Calculated properties

crystal  symmetry  system  theory  remark  result  experimental value
Ag₂SiTe₃  P2₁/c  Siᵢ[0] center, supercell size: 24 atoms  HSE06  -  theoretical largest energy gap near the Fermi level 0.492 eV; theoretical HOMO-LUMO gap 0.492 eV  -
InAlAsSb  Pm  P_{Sb} center (next to 1 Al and 3 In), 1 of 6 replaced  r²SCAN0  -  theoretical largest energy gap near the Fermi level 2.058 eV; theoretical HOMO-LUMO gap 2.058 eV  -
hexagonal perovskite Ba₅Nb₄O₁₅  -  Ag_{Nb} center (6-fold site), 1 of 4 replaced  DD-r²SCANH  -  theoretical largest energy gap near the Fermi level 3.208 eV; theoretical HOMO-LUMO gap 2.135 eV  undoped Ba5Nb4O15 (P-3m1): band gap = 3.8 eV
NaH₂I  P2₁/m  -  DD-RSH-CAM  -  theoretical largest energy gap near the Fermi level 7.309 eV; theoretical HOMO-LUMO gap 7.309 eV  -
SrCuInS3  Cmcm  Te substituting for S (6-fold site), 1 in 18  r2SCAN  -  theoretical largest energy gap near the Fermi level 0.638 eV; theoretical HOMO-LUMO gap 0.638 eV  -
LiSr₂CuO₄  P4/mmm  V_{Cu}[0] center, supercell size: 32 atoms  PBEsol  doubtful: the moment doesn't fit the electron count, so bands are partly filled on this k-mesh  theoretical largest energy gap near the Fermi level 0.206 eV; theoretical HOMO-LUMO gap 0.000 eV  -
RaI₄  P-1  Te_{I} center (site 2 of 4), 1 of 24 replaced  HSE06  doubtful: the cells may differ in a second way, such as a distortion that only some of them made, so their differences needn't come from the stated change  theoretical largest energy gap near the Fermi level 1.573 eV; theoretical HOMO-LUMO gap 1.573 eV  -
Ga₆AlP₄As₃  Imm2  In_{Ga} center (site 6 of 6), 1 of 12 replaced  HSE06  -  theoretical largest energy gap near the Fermi level 2.034 eV; theoretical HOMO-LUMO gap 2.034 eV  -
Hg2Zn5Te7  Cm  -  HSE06  -  theoretical largest energy gap near the Fermi level 1.342 eV; theoretical HOMO-LUMO gap 1.342 eV  -
In₂Ga₂PAs₃  Cmm2  -  B1WC  -  theoretical largest energy gap near the Fermi level 0.821 eV; theoretical HOMO-LUMO gap 0.821 eV  -
BaPdAsO₅  C2/c  Te_{As} center, 1 of 4 replaced  MN12-SX  -  theoretical largest energy gap near the Fermi level 1.139 eV; theoretical HOMO-LUMO gap 0.000 eV  -
Ge₇S₂Se₃Te₂  Cm  -  B3LYP+SOC  -  theoretical largest energy gap near the Fermi level 0.847 eV; theoretical HOMO-LUMO gap 0.847 eV  -
BaSrSnO₄  Cmcm  Ag_{Sr} center, 1 of 6 replaced  r2SCAN  -  theoretical largest energy gap near the Fermi level 2.857 eV; theoretical HOMO-LUMO gap 0.130 eV  -
Ag₂Cr₃TaS₈  P2/m  V_{Cr}[0] center (site 1 of 2), supercell size: 28 atoms  r²SCAN+rVV10  not the ground state  theoretical largest energy gap near the Fermi level 0.464 eV; theoretical HOMO-LUMO gap 0.000 eV  -
BaNpP2O8  C2/c  neutral O vacancy (site 3 of 4), 48-atom cell  HSE06  -  theoretical largest energy gap near the Fermi level 2.833 eV; theoretical HOMO-LUMO gap 2.833 eV; total spin magnetic moment of the cell 12 μ_B; maximum local spin moment 3.039 μ_B  -
Cs₂PdTe₂  Pbam  -  PBEsol  doubtful: it relaxed to a cell whose proportions differ from the given one's by over 8%  theoretical largest energy gap near the Fermi level 1.023 eV; theoretical HOMO-LUMO gap 1.023 eV  -
orthorhombic Cu₂MnGeS₄  -  Ge_{Mn}[0] center, supercell size: 32 atoms  HSE06  -  theoretical largest energy gap near the Fermi level 1.748 eV; theoretical HOMO-LUMO gap 1.748 eV; total spin magnetic moment of the cell 15 μ_B; maximum local spin moment 4.423 μ_B  undoped Cu2MnGeS4 (Pmn21): band gap = 1.9 eV
In2SSe2  I41md  Ga substituting for In, 1 in 12  sX-LDA  -  theoretical largest energy gap near the Fermi level 1.922 eV; theoretical HOMO-LUMO gap 1.922 eV  -
ordered Ge₀.₇₅Si₀.₂₅  P3  -  r2SCAN  -  theoretical largest energy gap near the Fermi level 0.393 eV; theoretical HOMO-LUMO gap 0.393 eV  -
Gd₂Si₂O₇  C2/m  -  DD-r²SCANH  -  theoretical largest energy gap near the Fermi level 7.724 eV; theoretical HOMO-LUMO gap 7.724 eV; maximum local spin moment 6.954 μ_B  -
InGa₂As₃  C222₁  Mg_{In} center, 1 of 4 replaced  HSE06  -  theoretical largest energy gap near the Fermi level 1.000 eV; theoretical HOMO-LUMO gap 0.000 eV  -
Pd₂OCl₂  I4₁/amd  N_{O} center, 25% N doping  HSE06  -  theoretical largest energy gap near the Fermi level 1.428 eV; theoretical HOMO-LUMO gap 0.649 eV; total spin magnetic moment of the cell 1 μ_B; maximum local spin moment 0.189 μ_B  -
ordered Cd₀.₅Zn₀.₅O  R3m  -  CAM-B3LYP  -  theoretical largest energy gap near the Fermi level 4.301 eV; theoretical HOMO-LUMO gap 4.301 eV  -
Ga₃SiCN₃  Pm  V_{C}[0] center, supercell size: 32 atoms  LAK  -  theoretical largest energy gap near the Fermi level 1.620 eV; theoretical HOMO-LUMO gap 0.715 eV  -
MgCd₂HgTe₄  Pm  -  HSE06  -  theoretical largest energy gap near the Fermi level 1.266 eV; theoretical HOMO-LUMO gap 1.266 eV  -
Pb₃Sn₃S₄Se₂  P3m1  V_{Pb}[0] center (site 1 of 3), supercell size: 36 atoms  B1WC  doubtful: the cells may differ in a second way, such as a distortion that only some of them made, so their differences needn't come from the stated change  theoretical largest energy gap near the Fermi level 0.368 eV  -
Ga₅Al₂PAs₆  I-4m2  Te_{As} center (site 2 of 3), 1 of 12 replaced  PBEsol+D3  -  theoretical largest energy gap near the Fermi level 0.665 eV; theoretical HOMO-LUMO gap 0.000 eV  -
CaB2H8  P42/m  Sr substituting for Ca, 1 in 4  OFR2  -  theoretical largest energy gap near the Fermi level 5.416 eV; theoretical HOMO-LUMO gap 5.416 eV  -
Cs₂MnSe₂  Ibam  V_{Mn}[0] center, supercell size: 30 atoms  HSEsol  not the ground state  theoretical largest energy gap near the Fermi level 2.088 eV; theoretical HOMO-LUMO gap 0.363 eV; total spin magnetic moment of the cell 23 μ_B; maximum local spin moment 4.502 μ_B  -
MgSe  Pmmn  S_{Se} center (site 2 of 2), 8.33% S doping  HSE06  -  theoretical largest energy gap near the Fermi level 3.562 eV; theoretical HOMO-LUMO gap 3.562 eV  undoped MgSe (zinc blende, F-43m): band gap = 4.05 eV (300 K)
SrPtO₃  Cmcm  Hᵢ[0] center, supercell size: 30 atoms  PBEsol  doubtful: the moment doesn't fit the electron count, so bands are partly filled on this k-mesh  theoretical largest energy gap near the Fermi level 0.586 eV; theoretical HOMO-LUMO gap 0.000 eV  -
ZnO  R3m  -  optB88-vdW  -  theoretical largest energy gap near the Fermi level 0.831 eV; theoretical HOMO-LUMO gap 0.831 eV  ZnO (P63mc): band gap = 3.2 eV (bulk)